Crystal & System & Method & Remark & Mean optical dielectric constant \\
\hline
t-phase (P42/nmc) Hf$_{0.5}$Zr$_{0.5}$O$_2$ with Y and Gd dopants on 6.25% and 6.25% of the cation sites and compensating vacancies on 3.12% of the O sublattice & cell and ions relaxed to zero stress, single Hf$_{14}$Zr$_{14}$Y$_2$Gd$_2$O$_{62}$ SQS cell & hybrid DFT (HSE06) & not checked against measurements; the tetragonal cell is distorted, and is tetragonal only on average; nearer to cubic than to tetragonal & 4.48 \\